Simulation summary

Formula	Functional	Remark	Distance to the nearest Pt atom (at the step's foot) [Å]	Bader charge (at the step's foot) [e]	Magnitude of its Hirshfeld spin moment (at the step's foot) [μB]
In monomer at a close-packed step on Pt(100)	r2SCAN+rVV10	the program warned about an electronic state	2.73	0.80	0.00